Q: What does DFT-r2SCAN give for La2Pd2PBiO2 (P4mm) (at 2.5 GPa) (remark: without LO-TO splitting)?
A: The highest Γ-point phonon frequency is 390 1/cm.

Task: estimate the DFT-r2SCAN result for the Cs-Zn compound CsZn2 (Imma) (remark: without LO-TO splitting).
Answer: highest Γ-point phonon frequency 276 1/cm

Task: estimate the DFT-HSE06 result for Sc2HfSnC (P4/mmm) (remark: without LO-TO splitting).
Answer: highest Γ-point phonon frequency 555 1/cm

Task: estimate the DFT-PBEsol result for AgHI2 (I4/mcm) (on the lattice of KHI2) (remark: without LO-TO splitting).
Answer: highest Γ-point phonon frequency 653 1/cm